compound  space group  functional  remark  CBM effective mass [m₀]
YLuTa<sub>2</sub>O<sub>8</sub>  C2, #5  r2SCAN  doubtful  1.42